Relaxed structures from a DFT study of B on Al's site next to Ga on Al's site in AlN (P63mc)

They can include metastable forms, forms that only their symmetry keeps from distorting, and reference structures, such as a clean host or a free molecule. Many lattices were held, and may come from another functional. Learned potentials proposed many of the starting structures, and made any amorphous part.

A supercell with the defect (34 Al, 1 B, 1 Ga and 36 N atoms, charge +1, net moment 1 μB), relaxed in r2SCAN:
72
Lattice="-7.7678 -2.6908 -4.9789 7.7678 2.6908 -4.9789 4.6607 -8.0725 4.9789" pbc="T T T"
N -1.557 -1.154 -8.144
N 1.546 -0.941 -8.082
Al 0.048 -1.845 -7.45
N -1.552 -4.481 -5.57
N -3.125 -1.78 -5.569
N 0.006 -1.788 -5.57
N 3.102 -1.79 -5.57
N 4.647 0.892 -5.603
N 1.565 -4.506 -5.549
N 4.658 -4.504 -5.546
Al -1.559 -0.868 -5.066
Al -3.103 -3.584 -4.976
Al 0.004 -3.597 -4.984
Al 3.111 -3.58 -4.979
Al 1.559 -0.898 -4.958
Al 4.659 -0.896 -4.991
Al 6.209 1.771 -5.046
Al 1.607 -6.295 -4.941
Al 4.599 -6.294 -4.948
N -4.642 -6.28 -3.063
N -1.501 -6.286 -3.061
N 7.745 -6.258 -3.082
N -3.098 -3.589 -3.082
N 0.012 -3.607 -3.087
N 3.106 -3.563 -3.078
N 6.207 -3.614 -3.068
N -1.563 -0.873 -3.15
N 1.55 -0.887 -3.067
N 4.658 -0.909 -3.087
N 7.78 -0.932 -3.078
N 1.762 -6.334 -2.971
N 4.392 -6.311 -2.992
Al -3.086 -7.178 -2.478
Al 0.057 -7.19 -2.458
Ga 6.144 -7.192 -2.457
Al -4.649 -4.484 -2.488
Al -1.547 -4.489 -2.482
Al 7.777 -4.478 -2.471
Al 1.573 -4.445 -2.47
Al 4.637 -4.445 -2.464
Al -3.12 -1.789 -2.524
Al -0.01 -1.793 -2.526
Al 3.098 -1.782 -2.481
Al 6.212 -1.805 -2.488
Al 9.345 -1.813 -2.482
Al 4.603 0.864 -2.467
B 3.09 -6.697 -2.303
N 3.106 -7.096 -0.825
N -1.593 -9.851 -0.56
N 0.003 -7.173 -0.581
N -1.554 -4.492 -0.583
N 1.562 -4.467 -0.585
N 4.671 -4.463 -0.577
N 7.8 -4.471 -0.553
N 10.87 -4.513 -0.607
N -0.005 -1.806 -0.629
N 3.108 -1.782 -0.587
N 6.208 -7.169 -0.522
Al -0.025 -8.963 0.008
Al -1.557 -6.286 0.006
Al 1.536 -6.259 -0.023
Al 4.667 -6.251 -0.01
Al 7.779 -6.275 0.01
Al -0.003 -3.588 -0.004
Al 3.114 -3.569 0.019
Al 6.235 -3.577 0.017
Al 1.54 -0.901 -0.019
N 1.566 -6.289 1.872
N 4.639 -6.275 1.881
N 7.764 -6.275 1.912
Al 3.104 -7.18 2.482
Al 6.19 -7.164 2.498

A supercell with the defect (34 Al, 1 B, 1 Ga and 36 N atoms, charge +1, net moment 1 μB), relaxed in HSE06:
72
Lattice="-7.7678 -2.6908 -4.9789 7.7678 2.6908 -4.9789 4.6607 -8.0725 4.9789" pbc="T T T"
N -1.556 -1.162 -8.146
N 1.546 -0.936 -8.081
Al 0.053 -1.849 -7.45
N -1.551 -4.48 -5.57
N -3.125 -1.779 -5.568
N 0.005 -1.787 -5.57
N 3.101 -1.79 -5.571
N 4.646 0.892 -5.604
N 1.565 -4.507 -5.548
N 4.658 -4.503 -5.545
Al -1.559 -0.868 -5.066
Al 6.209 1.769 -5.053
Al -3.103 -3.584 -4.977
Al 0.004 -3.597 -4.984
Al 3.11 -3.579 -4.979
Al 1.559 -0.897 -4.958
Al 4.659 -0.897 -4.991
Al 1.608 -6.295 -4.94
Al 4.597 -6.292 -4.947
N -4.642 -6.279 -3.063
N -1.499 -6.286 -3.061
N 7.739 -6.26 -3.08
N -3.098 -3.589 -3.082
N 0.013 -3.608 -3.087
N 3.106 -3.562 -3.079
N 6.207 -3.615 -3.067
N -1.563 -0.873 -3.15
N 1.55 -0.886 -3.066
N 4.658 -0.91 -3.086
N 7.781 -0.933 -3.078
N 1.768 -6.336 -2.969
N 4.391 -6.313 -2.988
Al -3.085 -7.177 -2.478
Al 0.059 -7.19 -2.458
Ga 6.143 -7.191 -2.456
Al -4.65 -4.483 -2.489
Al -1.546 -4.488 -2.482
Al 7.778 -4.479 -2.471
Al 1.574 -4.445 -2.47
Al 4.636 -4.444 -2.464
Al -3.122 -1.789 -2.525
Al -0.01 -1.794 -2.527
Al 3.098 -1.782 -2.481
Al 6.212 -1.805 -2.489
Al 9.345 -1.815 -2.482
Al 4.599 0.86 -2.467
B 3.091 -6.691 -2.3
N 3.106 -7.094 -0.829
N -1.595 -9.85 -0.559
N 0.003 -7.172 -0.58
N -1.555 -4.492 -0.582
N 1.562 -4.467 -0.584
N 4.672 -4.462 -0.577
N 7.801 -4.471 -0.551
N 10.87 -4.514 -0.607
N -0.004 -1.806 -0.629
N 3.108 -1.781 -0.587
N 6.207 -7.169 -0.526
Al -0.027 -8.962 0.009
Al -1.556 -6.286 0.006
Al 1.537 -6.258 -0.024
Al 7.778 -6.275 0.01
Al 4.667 -6.25 -0.011
Al -0.003 -3.588 -0.003
Al 3.114 -3.568 0.02
Al 6.236 -3.577 0.017
Al 1.54 -0.9 -0.019
N 1.566 -6.29 1.871
N 4.639 -6.275 1.88
N 7.764 -6.275 1.912
Al 3.104 -7.179 2.482
Al 6.189 -7.163 2.498

A supercell with the defect (34 Al, 1 B, 1 Ga and 36 N atoms, charge +1, net moment 1 μB), relaxed in PBEsol:
72
Lattice="-7.7678 -2.6908 -4.9789 7.7678 2.6908 -4.9789 4.6607 -8.0725 4.9789" pbc="T T T"
N -1.558 -1.108 -8.125
N 1.547 -0.933 -8.081
Al 0.036 -1.829 -7.452
N -1.553 -4.481 -5.57
N -3.127 -1.78 -5.566
N 0.006 -1.789 -5.567
N 3.103 -1.79 -5.569
N 4.648 0.895 -5.601
N 1.565 -4.507 -5.547
N 4.66 -4.506 -5.546
Al -1.559 -0.867 -5.07
Al -3.103 -3.582 -4.976
Al 0.004 -3.596 -4.985
Al 3.113 -3.58 -4.982
Al 1.559 -0.899 -4.959
Al 4.661 -0.893 -4.993
Al 6.209 1.775 -5.026
Al 1.607 -6.296 -4.939
Al 4.601 -6.296 -4.947
N -1.565 -0.873 -3.153
N -4.64 -6.279 -3.062
N -1.501 -6.287 -3.061
N 7.735 -6.261 -3.078
N -3.098 -3.588 -3.08
N 0.014 -3.609 -3.085
N 3.11 -3.565 -3.08
N 6.206 -3.615 -3.068
N 1.549 -0.887 -3.065
N 4.661 -0.904 -3.087
N 7.779 -0.927 -3.078
N 1.768 -6.344 -2.973
N 4.396 -6.326 -2.992
Al -3.084 -7.179 -2.479
Al 0.059 -7.189 -2.462
Ga 6.142 -7.191 -2.457
Al -4.65 -4.481 -2.489
Al -1.547 -4.489 -2.482
Al 1.575 -4.452 -2.472
Al 4.639 -4.454 -2.466
Al 7.777 -4.478 -2.47
Al -3.121 -1.786 -2.524
Al -0.014 -1.793 -2.526
Al 3.097 -1.78 -2.48
Al 6.211 -1.804 -2.488
Al 9.346 -1.811 -2.481
Al 4.612 0.879 -2.469
B 3.093 -6.729 -2.314
N 3.106 -7.104 -0.831
N -1.593 -9.852 -0.562
N 0.003 -7.174 -0.581
N -1.554 -4.492 -0.582
N 1.563 -4.47 -0.585
N 4.671 -4.467 -0.578
N 7.8 -4.47 -0.552
N 10.87 -4.512 -0.609
N -0.006 -1.805 -0.626
N 3.108 -1.783 -0.586
N 6.207 -7.171 -0.528
Al -0.027 -8.964 0.008
Al -1.555 -6.286 0.005
Al 1.539 -6.264 -0.026
Al 4.663 -6.257 -0.013
Al 7.777 -6.275 0.008
Al -0.004 -3.587 -0.005
Al 3.115 -3.571 0.019
Al 6.234 -3.578 0.015
Al 1.54 -0.9 -0.02
N 1.564 -6.288 1.871
N 4.637 -6.277 1.879
N 7.76 -6.275 1.91
Al 3.103 -7.181 2.484
Al 6.189 -7.163 2.497

A supercell with the defect (34 Al, 1 B, 1 Ga and 36 N atoms, charge +1, net moment 1 μB), relaxed in RPBE:
72
Lattice="-7.7678 -2.6908 -4.9789 7.7678 2.6908 -4.9789 4.6607 -8.0725 4.9789" pbc="T T T"
N -1.557 -1.112 -8.126
N 1.548 -0.943 -8.084
Al 0.04 -1.835 -7.451
N -1.553 -4.481 -5.57
N -3.125 -1.78 -5.566
N 0.006 -1.788 -5.567
N 3.103 -1.79 -5.569
N 4.648 0.895 -5.6
N 1.565 -4.507 -5.548
N 4.66 -4.505 -5.546
Al -1.559 -0.866 -5.069
Al -3.102 -3.582 -4.976
Al 0.003 -3.596 -4.985
Al 3.112 -3.58 -4.982
Al 1.559 -0.9 -4.956
Al 4.661 -0.893 -4.993
Al 6.209 1.776 -5.031
Al 1.606 -6.296 -4.94
Al 4.6 -6.294 -4.949
N -1.563 -0.873 -3.153
N -4.64 -6.28 -3.062
N -1.501 -6.287 -3.061
N 7.745 -6.256 -3.081
N -3.097 -3.587 -3.08
N 0.013 -3.609 -3.086
N 3.108 -3.564 -3.081
N 6.206 -3.616 -3.067
N 1.549 -0.888 -3.063
N 4.661 -0.904 -3.087
N 7.778 -0.93 -3.078
N 1.762 -6.344 -2.974
N 4.389 -6.321 -2.997
Al -3.084 -7.179 -2.479
Al 0.057 -7.189 -2.462
Ga 6.143 -7.191 -2.458
Al -4.649 -4.483 -2.489
Al -1.547 -4.489 -2.482
Al 1.574 -4.451 -2.472
Al 4.637 -4.452 -2.466
Al 7.778 -4.477 -2.47
Al -3.118 -1.786 -2.524
Al -0.014 -1.794 -2.527
Al 3.098 -1.781 -2.48
Al 6.211 -1.805 -2.489
Al 9.346 -1.811 -2.481
Al 4.61 0.876 -2.468
B 3.088 -6.721 -2.312
N 3.105 -7.105 -0.829
N -1.593 -9.851 -0.56
N 0.003 -7.173 -0.581
N -1.554 -4.492 -0.582
N 1.563 -4.469 -0.585
N 4.671 -4.467 -0.578
N 7.8 -4.47 -0.552
N 10.869 -4.512 -0.609
N -0.007 -1.806 -0.626
N 3.109 -1.783 -0.586
N 6.208 -7.171 -0.518
Al -0.026 -8.963 0.006
Al -1.556 -6.286 0.005
Al 1.539 -6.263 -0.025
Al 4.662 -6.256 -0.01
Al 7.778 -6.274 0.01
Al -0.004 -3.587 -0.004
Al 3.115 -3.571 0.019
Al 6.234 -3.578 0.015
Al 1.54 -0.901 -0.022
N 1.566 -6.287 1.871
N 4.637 -6.276 1.881
N 7.762 -6.274 1.912
Al 3.103 -7.181 2.483
Al 6.19 -7.163 2.498
